Simulation summary

WC run on Mg3SnO (Pm-3m) finished: volume = 17 Å³/atom